Calculated properties

PdPtFeTe6 (palladium platinum iron telluride) (space group P312, trigonal)
functional: DFT (PBEsol)
ΔE_f: -0.31 eV per atom

CsMg3CdP3 (cesium magnesium cadmium phosphide) (space group Pmm2, orthorhombic)
functional: DFT (r2SCAN)
ΔE_f: -0.69 eV per atom